Task: estimate the HSE06+D3 result for Rn in Fm-3m.
Answer: calculated direct gap Eg,dir 6.070 eV and direction-averaged hole mass mh (harmonic mean) 1.544 mₑ

Q: What does HSE06 give for the Zr-Fe-Rh-Ga compound ZrFeRhGa in F-43m (remark: doubtful)?
A: The calculated direct gap Eg,dir is 0.879 eV.